DFT results

calcium ferrite-type CaAl2O4, Na interstitial
functional: r2SCAN, against HSE06's band edges
position of the defect's donor level below E_CBM: 0.89 eV
trap depth of the deepest defect level, relative to the nearest band edge: 0.89 eV